Calculated properties

crystal, space group, case, method, remark, result
amorphous In-Ga-Zn-O (In:Ga:Zn = 1:1:2), -, "O atom (bonded to 2 In and 2 Zn; 3.78 Å from the defect) at an O vacancy holding two H (charge +2; as one H on metal and a hydroxyl; the missing O was bonded to 1 In and 3 Zn; nearest metals Zn at 2.0 Å, Zn at 2.0 Å, In at 2.1 Å, Zn at 2.4 Å and Zn at 3.6 Å)", HSE06 on r2SCAN geometries, such values missed their lab check; a learned potential made the glass, ¹⁷O quadrupolar coupling constant C_Q 1.92 MHz
amorphous Al2O3 with 7.2 OH per 100 Å² of surface, -, "reaction OH* + ethanedithiol → C2H5S2* + H2O (ethanedithiol = 1,2-ethanedithiol), 1.11 nm² surface unit cell", ωB97M-V//r2SCAN+rVV10, not checked against measurements; one patch of a glass that a learned potential made; the slab has a lower form, E(adsorbed products) − E(separated reactants) -0.76 eV; reaction energy between isolated reactants and isolated products -0.22 eV; desorption energy of the gaseous by-product 0.54 eV
zinc blende boron phosphide, F-43m, W interstitial, DD-RSH-CAM, "a lower state may be missing; spin-orbit coupling matters here, and is left out; less sure for a partly filled d or f shell; a charge may not be stable; this method missed its lab check", (+1/+2) charge transition level above the VBM 0.25 eV; (+1/+2) charge transition level below the CBM 1.70 eV
excess Na atom in non-crystalline TiO2, -, Fermi energy at midgap, r2SCAN+rVV10 on r2SCAN geometries, not checked against measurements; a learned potential made the glass, ground-state charge state 1 e
BNaPt3, P6/mmm, at the r2SCAN equilibrium geometry, r2SCAN + Boltzmann transport with a constant mean free path, not checked against measurements, "orbital MR (B ⊥ I, Bλ = 100 T nm, three-axis average) 1.5 %; orbital MR (B ⊥ I, Bλ = 1000 T nm, three-axis average) 44 %; orbital Δρ_∥/ρ_0 averaged over three axes at Bℓ = 100 T·nm 0.33 %; orbital Δρ_∥/ρ_0 averaged over three axes at Bℓ = 1000 T·nm 5.4 %"
"F2 on the 2×1 Si(100) surface, each dimer half OH- and half H-terminated, with the OH ends all on one side of the row", -, "coverage 0.85 per nm², reacted: split into 2 × F (on Si), 1 F-F bond opened", RPBE-D3//r2SCAN+rVV10, not checked against measurements, reactive adsorption energy relative to the gas-phase molecule (negative = exothermic) -7.43 eV
MoOI/Mo(111), -, -, rev-vdW-DF2, this method missed its lab check on binding energies, "adsorption Gibbs free energy ΔG_ads(T, p) at T = 200 °C and p = 10 Pa, harmonic approximation -5.88 eV; adsorption Gibbs free energy ΔG_ads(T, p) at T = 300 °C and p = 10 Pa, harmonic approximation -5.58 eV; adsorption Gibbs free energy ΔG_ads(T, p) at T = 400 °C and p = 10 Pa, harmonic approximation -5.29 eV"
BC on the Si-terminated (111) surface of C54-phase TiSi2, -, -, optB88-vdW//rev-vdW-DF2, the same calculation in rev-vdW-DF2 missed its lab check, "ΔE_f (vs. BH3(g), CH4(g), H2(g)) 0.52 eV"
"Zr(NEtMe)4 adsorbed on hydroxylated anatase TiO2(001), with 4.7 terminal OH per nm²", -, "coverage 0.39 per nm², reacted: ZrC12H34N4 (with H2 from the surface, on O)", r2SCAN+rVV10, not checked against measurements; the real surface's reconstruction is left out; other products may be lower, reactive adsorption energy relative to the gas-phase molecule (negative = exothermic) -3.25 eV
nitrogen substituting for oxygen in amorphous indium gallium zinc oxide (In:Ga:Zn = 1:4:1), -, "site: O, original bonds: O–Ga 1.83 Å, O–Ga 1.92 Å, O–Ga 2.15 Å", HSE, "a learned potential made the glass; not checked against measurements, and a related check on crystals missed; a single hole may be bound too weakly; one site in one model", (-1/0) charge transition level below the CBM 1.31 eV; (-1/0) charge transition level above the VBM 1.67 eV
wurtzite AlN with 16.7% Y on the cation sublattice, -, "(0001) epitaxial film, biaxial strain of +3%, alloy modelled by one Al40Y8N48 SQS, spatially uniform P reversal passing through hexagonal BN-like layers", r²SCAN, not checked against measurements, "activation barrier for ferroelectric switching 229.2 meV per formula unit; energy of the switched state relative to the initial state, with the dopant sites unchanged 2.0 meV per formula unit"
"TaBr5 adsorbate on Al3Ta(110), Al-terminated", -, -, detailed balance with unit sticking on optB88-vdW//rev-vdW-DF2, the same calculation in rev-vdW-DF2 missed its lab check on binding energies, log10 of the desorption rate constant in s⁻¹ at 200 °C -6.9; log10 of the desorption rate constant in s⁻¹ at 300 °C -2.7; log10 of the desorption rate constant in s⁻¹ at 400 °C 0.2